{"formula": "Ge5Si(100) surface", "sg": "C2/m", "case": "hydrogen-terminated film, 11.9 Å thick", "xc": "HSE06", "IP [eV]": 4.64}
{"formula": "Al4In4P5Sb3", "sg": "Pm", "case": "substitutional Si impurity at the P site (Si_{P}) (site 4 of 5), site fraction 1/10", "xc": "HSE06", "calculated largest energy gap near the Fermi level [eV]": 0.619, "calculated electronic gap between occupied and empty levels [eV]": 0.000}
{"formula": "Sn2Pd3Sc2(11-20) surface", "sg": "R3m", "case": "film thickness 6.8 Å", "xc": "HSE06", "remark": "doubtful: it includes the strain energy of another functional's geometry", "γ_surf [J m⁻²]": 1.28}
{"formula": "Ga2Au2Y", "sg": "Cmme", "case": "substitutional Si impurity at the Ga site (Si_{Ga}) (4-fold site), site fraction 1/12", "xc": "r2SCAN", "average DOS within approximately ±0.4 eV of the Fermi level [states/eV per atom]": 0.392}
{"formula": "Si4C3Ge", "sg": "Pmn2_1", "xc": "PBEsol", "average DOS within approximately ±0.4 eV of the Fermi level [states/eV per atom]": 0.141}
{"formula": "InZn2Sr(11-20) surface", "sg": "R3m", "case": "film thickness 4.4 Å", "xc": "rev-vdW-DF2", "average DOS within approximately ±0.2 eV of the Fermi level [states/eV per atom]": 0.946}
{"formula": "Ru2Ti3(110) surface", "sg": "P4/mmm", "case": "film thickness 4.3 Å", "xc": "HSE06", "calculated electronic band gap [eV]": 0.00}
{"formula": "ZnCd2SeTe2(100) surface", "sg": "Cmc2_1", "case": "film thickness 19.8 Å", "xc": "HSE06", "calculated minimum direct band gap [eV]": 2.046}
{"formula": "AlY2N3", "sg": "C2/m", "xc": "HSE06", "average volume per atom [Å³/atom]": 12.7}
{"formula": "Sn2BaTe3(001) surface", "sg": "C2/c", "case": "film thickness 8.7 Å", "xc": "LDA", "remark": "doubtful", "γ_surf [J m⁻²]": 0.42}
{"formula": "LuCa4B3O10", "sg": "Cm", "case": "neutral O vacancy (V_{O}) (site 4 of 6), 36-atom simulation cell, with respect to the elemental phases", "xc": "MACE-MPA-0 (machine-learned potential)", "formation enthalpy [eV]": 6.52}
{"formula": "MnHf2Ba3O9", "sg": "P-3m1", "xc": "PBEsol+SOC", "net spin moment [μB per atom]": 0.20}
{"formula": "K2SrSnBr6", "sg": "R3", "case": "neutral Br vacancy (site 2 of 2), 30-atom cell, from the pure elements", "xc": "PBEsol+D3(BJ)", "remark": "doubtful: it includes the strain energy of another functional's geometry", "formation enthalpy [eV]": 4.07}
{"formula": "MgHf2In", "sg": "P4/mmm", "xc": "r2SCAN+SOC", "calculated electronic band gap [eV]": 0.00}
{"formula": "Al2CS", "sg": "P-4m2", "case": "Sn substituting for Al, 1 in 16", "xc": "SevenNet-l3i5 (machine-learned potential)", "substitution energy E_sub [eV]": 1.30}
{"formula": "Cd2SeTe(100) surface", "sg": "Pmn2_1", "case": "film thickness 6.7 Å", "xc": "r2SCAN", "calculated minimum direct band gap [eV]": 1.873}
{"formula": "GaMn4CuSe8", "sg": "I-4m2", "case": "substitutional Ge impurity at the Mn site (Ge_{Mn}), site fraction 1/8", "xc": "r2SCAN", "average DOS within approximately ±0.4 eV of the Fermi level [states/eV per atom]": 0.373, "spin polarisation of the electronic states near the Fermi level [%]": 76.05, "cell spin magnetic moment [μ_B]": 27.42, "largest atomic spin magnetic moment [μ_B]": 4.103}
{"formula": "Mo4Zr(100) surface", "sg": "I4/m", "case": "film thickness 7.2 Å", "xc": "r2SCAN", "work function Φ [eV]": 4.34}
{"formula": "MoZnN2(11-20) surface", "sg": "P6_3mc", "case": "film thickness 7.2 Å", "xc": "optB88-vdW", "IP [eV]": 4.30}
{"formula": "BaMoSbO6", "sg": "P312", "case": "neutral Sb interstitial, 27-atom cell", "xc": "r2SCAN", "average DOS within approximately ±0.4 eV of the Fermi level [states/eV per atom]": 0.184}
{"formula": "Pb2HgSnTe3Se", "sg": "Pm", "xc": "PBEsol", "remark": "doubtful: the cell and its end members may not have kept one structure", "E_mix (ref. Pb2HgSnTe4 and Pb2HgSnSe4, both P2/m) [meV/atom]": 2.070}
{"formula": "Ti2ScKO6", "sg": "C2/c", "xc": "MACE-MPA-0 (machine-learned potential)", "bulk modulus K [GPa]": 59}
{"formula": "Au3BaSi(100) surface", "sg": "I4mm", "case": "film thickness 7.0 Å", "xc": "HSE06", "calculated electronic band gap [eV]": 0.00}
{"formula": "stannite ZnCu2SiTe4", "sg": "I-42m", "case": "substitutional Mo impurity at the Si site (Mo_{Si}), site fraction 1/5", "xc": "PBEsol", "calculated largest energy gap near the Fermi level [eV]": 0.248, "calculated electronic gap between occupied and empty levels [eV]": 0.248, "expt.": "undoped ZnCu2SiTe4 (tetragonal, I-42m): band gap 1.47 eV"}